DFT results

Ag2Zn2AlGaTe6 in P1, #1, 1.5 GPa / GGA-PBEsol / lowest optical phonon at the zone centre (negative if imaginary): 28.89 cm⁻¹
Ga5N2As3 in R3m, #160, 3 GPa / GGA-PBEsol / lowest optical phonon at the zone centre (negative if imaginary): 42.33 cm⁻¹
CsTlO2 in R-3m, #166 / GGA-PBEsol / lowest optical phonon at the zone centre (negative if imaginary): 51.72 cm⁻¹
monoclinic silicon monoarsenide in C2/m, #12, 6 GPa / r2SCAN+D3(BJ) / lowest optical phonon at the zone centre (negative if imaginary): 69.38 cm⁻¹
Mg2CdZnO4 in R3m, #160 / MACE-MPA-0 (machine-learned potential) / lowest optical phonon at the zone centre (negative if imaginary): 90.55 cm⁻¹
MgAlGaSnAs4 in I-4, #82, 4 GPa / PBEsol+D3(BJ) / lowest optical phonon at the zone centre (negative if imaginary): 48.42 cm⁻¹
Hg2ZnSeTe2 in Imm2, #44, 1.5 GPa / GGA-PBEsol / lowest optical phonon at the zone centre (negative if imaginary): 14.72 cm⁻¹
PdAl2 in P-62m, #189 / optPBE-vdW / lowest optical phonon at the zone centre (negative if imaginary): 20.52 cm⁻¹
BaAgAsSe3 in P21/m, #11 / SevenNet-l3i5 (machine-learned potential) / lowest optical phonon at the zone centre (negative if imaginary): -83.84 cm⁻¹
Zn4Al in C2/m / r²SCAN / lowest optical phonon at the zone centre (negative if imaginary): 96.13 cm⁻¹
W2Co in I4/mcm, #140 / HSE / lowest optical phonon at the zone centre (negative if imaginary): -71.60 cm⁻¹
PdGa in Pnma / r²SCAN (remark: doubtful: it relaxed to a cell whose proportions differ from the given one's by over 8%) / lowest optical phonon at the zone centre (negative if imaginary): 78.15 cm⁻¹
Ba3SrTa2O9 in P-3m1, #164 / PET-OMat-S (machine-learned potential) / lowest optical phonon at the zone centre (negative if imaginary): -82.22 cm⁻¹
L12 PtPd3, -1% (001) biaxial strain / PET-OMat-S (machine-learned potential) / lowest optical phonon at the zone centre (negative if imaginary): 125.0 cm⁻¹
Li4ZrS4 in I-42m, #121 / r²SCAN / lowest optical phonon at the zone centre (negative if imaginary): 119.1 cm⁻¹
SrZn2In in F-43m, on the lattice of SrMg2In / PET-OMAD-S (machine-learned potential) / lowest optical phonon at the zone centre (negative if imaginary): 36.60 cm⁻¹